compound & space group & system & functional & remark & isotropic ⁶⁹Ga hyperfine coupling a [MHz] & axial ⁶⁹Ga hyperfine coupling b (A∥ = a + 2b) [MHz] \\
\hline
wurtzite GaN & P63mc & F on N's site next to Fe on Ga's site, charge +2, spin 5/2, about Cs symmetry, nucleus: Ga with 4 N at 1.93 to 1.97 Å, 3.1 Å from the atom with the most spin, mean of 2 alike & HSE & the isotropic part lacks core polarization & 4.59 & 1.13 \\